Compound; Symmetry; System; Method; Remark; Density of states N(E) averaged over approximately E_F ± 0.2 eV [states/eV per atom]
(10-10) Zr6CN2 surface; P-31m; 14.7 Å film; r2SCAN meta-GGA; -; 0.869
(110) ordered SrMg0.5Zn0.5 surface; Fm-3m; 5.6 Å film; DFT (PBEsol); doubtful; 0.756